First-principles data

SiC (F-43m), Al on Si's site at the Si core of the Lomer edge dislocation, Burgers vector 1/2⟨110⟩, line along ⟨110⟩, glide plane (001), core structure: 5/7 ring, one defect per 12.3 Å of line by DFT (r2SCAN) (remark: this method missed its lab check in Si; the crystal between the cell's cores is strongly sheared) → dislocation binding energy of the defect with charge -1, positive if attractive 0.69 eV